First-principles data

According to PBEsol on r2SCAN+rVV10 geometries, Hf-alloyed RP Sr<sub>2</sub>TiO<sub>4</sub> (1 Ti → Hf per 4 f.u.) (cell and ions fully relaxed at 0 GPa, P4/m, Ruddlesden-Popper prototype axes ordered a ≤ b) (remark: not checked against measurements) has a site-averaged aa component of the Ti Born effective charge tensor of 6.74 e, an average Born effective charge of Ti along the b axis of 6.74 e, a site-averaged BEC of Ti along c of 5.16 e, a site-averaged aa component of the O Born effective charge tensor of -2.84 e, an average Born effective charge of O along the b axis of -2.84 e and a site-averaged BEC of O along c of -2.64 e. At the PBEsol on r2SCAN+rVV10 geometries level, TiO<sub>2</sub> in the rutile structure with Si occupying 1 of the Ti sites in 8 formula units (epitaxial (110) film fully strained on a RuO<sub>2</sub> substrate, P1 phase, parent rutile axes a ≤ b) (remark: not checked against measurements; for one orientation of the dopants) shows a site-averaged aa component of the Ti Born effective charge tensor of 6.02 e, an average Born effective charge of Ti along the b axis of 6.04 e, a site-averaged BEC of Ti along c of 6.79 e, a site-averaged aa component of the Si Born effective charge tensor of 4.90 e, an average Born effective charge of Si along the b axis of 4.85 e and a site-averaged BEC of Si along c of 5.32 e. According to PBEsol on r2SCAN+rVV10 geometries, the anatase modification of TiO<sub>2</sub> ((001)-oriented film under -3% biaxial strain, space group I41/amd, axes of the ideal anatase cell with a ≤ b) (remark: not checked against measurements) has a site-averaged aa component of the Ti Born effective charge tensor of 6.54 e, an average Born effective charge of Ti along the b axis of 6.54 e, a site-averaged BEC of Ti along c of 5.47 e, a site-averaged aa component of the O Born effective charge tensor of -3.27 e, an average Born effective charge of O along the b axis of -3.27 e and a site-averaged BEC of O along c of -2.74 e. At the PBEsol on r2SCAN+rVV10 geometries level, rutile TiO<sub>2</sub> ((100) film strained 25% of the way to the lattice of SnO2, space group Pnn2, the ideal rutile cell's axes) (remark: not checked against measurements) shows a site-averaged aa component of the Ti Born effective charge tensor of 6.22 e, an average Born effective charge of Ti along the b axis of 6.46 e, a site-averaged BEC of Ti along c of 7.43 e, a site-averaged aa component of the O Born effective charge tensor of -3.11 e, an average Born effective charge of O along the b axis of -3.23 e and a site-averaged BEC of O along c of -3.72 e. At the PBEsol on r2SCAN+rVV10 geometries level, anatase TiO2 with 1 Ba for Ti and 1 O vacancy in 12 formula units (lowest arrangement found, stress-free, space group P1, the ideal anatase cell's axes a ≤ b) (remark: not checked against measurements; the anatase cell is partly reconstructed) shows a site-averaged aa component of the Ti Born effective charge tensor of 5.72 e, an average Born effective charge of Ti along the b axis of 6.19 e, a site-averaged BEC of Ti along c of 5.37 e, a site-averaged aa component of the Ba Born effective charge tensor of 3.12 e, an average Born effective charge of Ba along the b axis of 2.55 e and a site-averaged BEC of Ba along c of 3.20 e. At the PBEsol on r2SCAN+rVV10 geometries level, perovskite SrTiO3 with 1 Hf for Ti in 4 formula units ((001) film clamped to the lattice of SrRuO3, space group P4, pseudocubic axes a ≤ b) (remark: not checked against measurements; functionals give different space groups; for one orientation of the dopants) shows a site-averaged aa component of the Ti Born effective charge tensor of 6.87 e, an average Born effective charge of Ti along the b axis of 6.87 e, a site-averaged BEC of Ti along c of 6.18 e, a site-averaged aa component of the O Born effective charge tensor of -3.08 e, an average Born effective charge of O along the b axis of -3.08 e and a site-averaged BEC of O along c of -2.96 e. According to PBEsol on r2SCAN+rVV10 geometries, rutile TiO<sub>2</sub> with 1 Ti replaced by La and 1 O by F in a supercell of 16 formula units (lowest-energy arrangement identified, zero stress, space group Cm (No. 8), axes of the ideal rutile cell with a ≤ b) (remark: not checked against measurements; the rutile cell is partly reconstructed; the rutile cell can't hold a distortion that may lower it) has a site-averaged aa component of the Ti Born effective charge tensor of 5.80 e, an average Born effective charge of Ti along the b axis of 5.87 e, a site-averaged BEC of Ti along c of 7.00 e, a site-averaged aa component of the La Born effective charge tensor of 3.98 e, an average Born effective charge of La along the b axis of 4.38 e and a site-averaged BEC of La along c of 5.52 e. At the PBEsol on r2SCAN+rVV10 geometries level, rutile TiO2 ((100) film clamped to the lattice of IrO2, space group Pnn2, the ideal rutile cell's axes) (remark: not checked against measurements) shows a site-averaged aa component of the Ti Born effective charge tensor of 6.32 e, an average Born effective charge of Ti along the b axis of 6.20 e, a site-averaged BEC of Ti along c of 6.21 e, a site-averaged aa component of the O Born effective charge tensor of -3.16 e, an average Born effective charge of O along the b axis of -3.10 e and a site-averaged BEC of O along c of -3.11 e. At the PBEsol on r2SCAN+rVV10 geometries level, anatase TiO2 with 1 Be for Ti and 1 W for Ti in 8 formula units (lowest arrangement found, stress-free, space group P1, the ideal anatase cell's axes a ≤ b) (remark: not checked against measurements) shows a site-averaged aa component of the Ti Born effective charge tensor of 6.37 e, an average Born effective charge of Ti along the b axis of 6.56 e, a site-averaged BEC of Ti along c of 5.41 e, a site-averaged aa component of the Be Born effective charge tensor of 2.70 e, an average Born effective charge of Be along the b axis of 2.25 e and a site-averaged BEC of Be along c of 2.37 e. According to PBEsol on r2SCAN+rVV10 geometries, a (001) superlattice of rutile TiO2 and SiO2 (3 and 1 cation planes in turn, stress-free, space group Amm2, the ideal rutile cell's axes a ≤ b) (remark: not checked against measurements) has a site-averaged aa component of the Ti Born effective charge tensor of 5.54 e, an average Born effective charge of Ti along the b axis of 5.54 e, a site-averaged BEC of Ti along c of 6.92 e, a site-averaged aa component of the Si Born effective charge tensor of 4.73 e, an average Born effective charge of Si along the b axis of 4.73 e and a site-averaged BEC of Si along c of 5.14 e. At the PBEsol on r2SCAN+rVV10 geometries level, a perovskite SrTiO<sub>3</sub>/BaTiO<sub>3</sub> (110) superlattice (1 and 1 cation planes in turn, stress-free, space group Pm, pseudocubic axes a ≤ b) (remark: not checked against measurements) shows a site-averaged aa component of the Ti Born effective charge tensor of 6.54 e, an average Born effective charge of Ti along the b axis of 6.54 e, a site-averaged BEC of Ti along c of 6.96 e, a site-averaged aa component of the O Born effective charge tensor of -3.07 e, an average Born effective charge of O along the b axis of -3.07 e and a site-averaged BEC of O along c of -3.21 e. At the PBEsol on r2SCAN+rVV10 geometries level, rutile TiO<sub>2</sub> ((110) film strained 25% of the way to the lattice of WO2, space group Imma, the ideal rutile cell's axes a ≤ b) (remark: not checked against measurements) shows a site-averaged aa component of the Ti Born effective charge tensor of 6.01 e, an average Born effective charge of Ti along the b axis of 6.01 e, a site-averaged BEC of Ti along c of 7.60 e, a site-averaged aa component of the O Born effective charge tensor of -3.00 e, an average Born effective charge of O along the b axis of -3.00 e and a site-averaged BEC of O along c of -3.80 e. According to PBEsol on r2SCAN+rVV10 geometries, anatase TiO2 with 1 Zn for Ti and 2 Sb for Ti in 8 formula units (lowest arrangement found, stress-free, space group P2, the ideal anatase cell's axes a ≤ b) (remark: not checked against measurements) has a site-averaged aa component of the Ti Born effective charge tensor of 5.72 e, an average Born effective charge of Ti along the b axis of 5.72 e, a site-averaged BEC of Ti along c of 5.15 e, a site-averaged aa component of the Sb Born effective charge tensor of 5.75 e, an average Born effective charge of Sb along the b axis of 5.75 e and a site-averaged BEC of Sb along c of 4.95 e. At the PBEsol on r2SCAN+rVV10 geometries level, rutile TiO2 with 1 Sn for Ti in 8 formula units ((110) film clamped to the lattice of SnO2, space group Cm, the ideal rutile cell's axes a ≤ b) (remark: not checked against measurements) shows a site-averaged aa component of the Ti Born effective charge tensor of 5.57 e, an average Born effective charge of Ti along the b axis of 5.57 e, a site-averaged BEC of Ti along c of 6.23 e, a site-averaged aa component of the Sn Born effective charge tensor of 4.82 e, an average Born effective charge of Sn along the b axis of 4.82 e and a site-averaged BEC of Sn along c of 5.18 e. According to PBEsol on r2SCAN+rVV10 geometries, perovskite-type SrTiO<sub>3</sub> in which zirconium replaces 1 of the titanium atoms in 4 formula units ((001) epitaxial film at a biaxial misfit strain of +3%, P1 phase, pseudocubic axes chosen so that a ≤ b) (remark: not checked against measurements; for one orientation of the dopants; its symmetry isn't settled) has a site-averaged aa component of the Ti Born effective charge tensor of 5.63 e, an average Born effective charge of Ti along the b axis of 5.63 e, a site-averaged BEC of Ti along c of 6.70 e, a site-averaged aa component of the O Born effective charge tensor of -2.79 e, an average Born effective charge of O along the b axis of -2.79 e and a site-averaged BEC of O along c of -3.03 e. At the PBEsol on r2SCAN+rVV10 geometries level, oxygen-deficient Y-doped rutile TiO<sub>2</sub> (2 Ti-site Y and 1 O vacancy in 24 f.u.) (lowest-energy configuration found, relaxed to zero stress, space group P1, parent rutile axes with a ≤ b) (remark: not checked against measurements; the rutile cell can't hold a distortion that may lower it) shows a site-averaged aa component of the Ti Born effective charge tensor of 5.71 e, an average Born effective charge of Ti along the b axis of 5.71 e, a site-averaged BEC of Ti along c of 6.95 e, a site-averaged aa component of the Y Born effective charge tensor of 4.20 e, an average Born effective charge of Y along the b axis of 4.39 e and a site-averaged BEC of Y along c of 4.90 e.